Calculated properties

Within r²SCAN molecular dynamics, the recoil ejection of HfCl from the surface of amorphous HfO2 (6.7 OH per nm²) after substitution of Cl for OH at 5.0 per nm² (outward normal kick, whole HfCl moiety, anchored by 3 Hf-O and 2 Hf-Cl bonds, Hf 2.36 Å below the highest atom, 1.19 nm² cell, 0 K) (remark: not checked against measurements; a learned potential made the glass) is found to have an estimated outward kinetic energy of the ejected HfClO(OH) after a recoil of 14.41 eV of 1.10 eV, an estimated outward kinetic energy of the ejected HfClO(OH) after a recoil of 18.75 eV of 3.41 eV and an estimated outward kinetic energy of the ejected HfClO(OH) after a recoil of 26.79 eV of 8.71 eV.